ScAl3 (space group No. 221), L1_2 ordered cubic structure, compression along [100] under uniaxial stress (other components relaxed) by r2SCAN → transverse strain along [010] at 0.8% compressive strain 0.1 %, transverse strain along [010] at 2% compressive strain 0.4 %, transverse strain along [010] at 4% compressive strain 0.8 %, transverse strain along [010] at 6% compressive strain 1.3 %, transverse strain along [010] at 8% compressive strain 2.0 %, transverse strain along [010] at 10% compressive strain 2.8 %
amorphous In-Ga-Zn oxide (In:Ga:Zn = 3:1:1), H atom (of a hydroxyl; nearest O at 0.967 and 2.41 Å; its O has In at 2.27 Å (which has 5 O), In at 2.28 Å (5 O), In at 2.29 Å (6 O)) at interstitial H (charge +1; as a hydroxyl; nearest metals In at 2.5 Å, Ga at 2.6 Å, In at 2.7 Å, In at 2.7 Å and In at 2.7 Å) by r2SCAN (remark: such values missed their lab check, which had only other elements; a learned potential made the glass) → nuclear quadrupole coupling constant C_Q of ²H 0.302 MHz, quadrupole asymmetry parameter η 0.04